[r2SCAN+SOC] orthorhombic Ag2SnTeS2 [Cmc2_1], electron carriers (remark: The undoped crystal's own electrons and holes change the coefficient by 10 μV/K or more up to 10¹⁸ per cm³ at 900 K, and the second set's often at heavier doping and lower temperature too. Those values hang on the gap, and on giving electrons and holes the same relaxation time. r2SCAN usually makes a gap too narrow. HSE06 gives these bands a gap of 1.06 eV): Seebeck coefficient S at T = 900 K and doping concentration 1e+18 cm⁻³ = -243 uV/K, Seebeck coefficient S at T = 900 K and doping concentration 1e+19 cm⁻³ = -198 uV/K, Seebeck coefficient S at T = 900 K and doping concentration 1e+20 cm⁻³ = -100 uV/K
[DFT (r2SCAN)] 4H-SiC [P63mc], at 600 K: a-axis lattice thermal conductivity = 160 W/mK, lattice contribution to the b-axis thermal conductivity = 160 W/mK, κL along c = 120 W/mK